DFT results

1. Y-doped wurtzite Al0.67Sc0.33N with Y on 16.7% of cation sites, (0001) film biaxially strained by +3%, one Al24Sc16Y8N48 SQS, P reversal in 48 f.u., lowest path found, path unconstrained: DFT (PBEsol) (remark: not checked against measurements) switching barrier Eb 18.0 meV per formula unit
2. polar orthorhombic (Pca21) HfO2 with Gd on 6.25% of the cation sites and compensating vacancies on 1.56% of the O sites, (111) film at +2% biaxial strain, one quasi-random Hf30Gd2O63 cell, uniform polarization reversal through the tetragonal structure: DFT-LDA (remark: not checked against measurements; the tetragonal structure is no minimum here, so the path may pass by others) switching barrier Eb 49.7 meV per formula unit, end-point energy difference of the switching path (final minus initial) at fixed dopant arrangement 16.5 meV per formula unit, ½ΔP on switching, c-axis component 46.9 μC cm⁻²
3. wurtzite GaN with Ca on 8.33% of the cation sites and Si on 8.33% of the cation sites, (0001) film at +2% biaxial strain, one quasi-random Ga40Ca4Si4N48 cell, uniform polarization reversal through the layered hexagonal structure: DFT-LDA (remark: not checked against measurements) switching barrier Eb 432.1 meV per formula unit, end-point energy difference of the switching path (final minus initial) at fixed dopant arrangement 1.5 meV per formula unit, ½ΔP on switching, c-axis component 126.9 μC cm⁻²
4. polar orthorhombic (Pca21) Hf0.5Zr0.5O2 with La on 6.25% of the cation sites and Cl on 3.12% of the anion sites, stress-free, one quasi-random Hf15Zr15La2O62Cl2 cell, lowest unconstrained path found for polarization reversal in 32 formula units: r²SCAN+rVV10 (remark: not checked against measurements) switching barrier Eb 37.6 meV per formula unit
5. Mg-doped wurtzite AlN with 6.25% cation substitution and compensating N vacancies on 2.08% of N sites, stress-free, single Al45Mg3N47 special quasirandom structure, lowest-barrier path found without constraints for polarization reversal in 48 formula units: HSE06 on r²SCAN+rVV10 geometries (remark: not checked against measurements) switching barrier Eb 77.8 meV per formula unit
6. Hf0.5Zr0.5O2 (Pca2₁), (101) film, 0% biaxial strain, Hf16Zr16O64 SQS cell, homogeneous polarization switching via Pbcm with O crossing the cation planes: HSE06 on r²SCAN+rVV10 geometries (remark: not checked against measurements) switching barrier Eb 185.2 meV per formula unit
7. polar orthorhombic (Pca21) HfO2 with Sr on 6.25% of the cation sites and Ta on 12.5% of the cation sites, stress-free, one quasi-random Hf26Ta4Sr2O64 cell, uniform polarization reversal with the polar and spacer layers swapping roles: DFT (r2SCAN) (remark: not checked against measurements) switching barrier Eb 26.9 meV per formula unit, end-point energy difference of the switching path (final minus initial) at fixed dopant arrangement 4.7 meV per formula unit, ½ΔP on switching, c-axis component 48.1 μC cm⁻²
8. polar o-ZrO2 with 6.25% of the cations replaced by Er and 1.56% of the O sites left vacant as compensation, (111) film with εxx = εyy = +2% in the film plane, one Zr30Er2O63 SQS supercell, homogeneous reversal, former spacer layers carrying the polarization afterwards and former polar layers acting as spacers: r²SCAN+rVV10 (remark: not checked against measurements) switching barrier Eb 16.5 meV per formula unit, end-point energy difference of the switching path (final minus initial) at fixed dopant arrangement 9.1 meV per formula unit, ½ΔP on switching, c-axis component 41.0 μC cm⁻², spontaneous polarisation normal to the film surface, Ps,⊥ 23.3 μC cm⁻²
9. wurtzite GaN with Lu on 33.3% of the cation sites, (0001) film at +1% biaxial strain, one quasi-random Ga32Lu16N48 cell, lowest unconstrained path found for polarization reversal in 48 formula units: r²SCAN+rVV10 (remark: not checked against measurements) switching barrier Eb 70.8 meV per formula unit
10. polar o-ZrO2 co-doped on the cation sublattice with Y (6.25%) and Mo (3.12%), all stresses relaxed to zero, one SQS model Zr29Y2MoO64, homogeneous (not domain-wall) switching with polar and spacer layers swapped: DFT (r2SCAN) (remark: not checked against measurements) switching barrier Eb 28.3 meV per formula unit, end-point energy difference of the switching path (final minus initial) at fixed dopant arrangement 1.9 meV per formula unit, ½ΔP on switching, c-axis component 50.0 μC cm⁻²
11. polar orthorhombic (Pca21) Hf0.5Zr0.5O2 with N on 3.12% of the anion sites and compensating vacancies on 1.56% of the O sites, (001) film with εxx = εyy = 0% in the film plane, one Hf16Zr16O61N2 SQS supercell, homogeneous reversal, former spacer layers carrying the polarization afterwards and former polar layers acting as spacers: DFT (PBEsol) (remark: not checked against measurements) switching barrier Eb 64.2 meV per formula unit, end-point energy difference of the switching path (final minus initial) at fixed dopant arrangement 35.0 meV per formula unit, ½ΔP on switching, c-axis component 52.1 μC cm⁻²
12. wurtzite-structure AlN containing 16.7 at.% calcium and 16.7 at.% hafnium relative to total cations, (0001)-oriented film at +2% epitaxial strain, biaxial, one Al32Ca8Hf8N48 special quasirandom structure, uniform switching through the hexagonal layered (h-BN-type) phase: HSE06 on r²SCAN+rVV10 geometries (remark: not checked against measurements) switching barrier Eb 204.2 meV per formula unit